| compound | symmetry | method | remark | crystal density [g/cc] | ⟨dNN⟩ [angstrom] | unit-cell edge length a [angstrom] | unit-cell parameter c [angstrom] | average V-site bond length (6 nearest neighbors) [angstrom] |
|---|---|---|---|---|---|---|---|---|
| Ti2VHfN4 | I4/mmm, No. 139 | GGA-PBEsol | not the ground state; doubtful | 8.154 | 2.109 | 4.277 | 8.489 | 2.119 |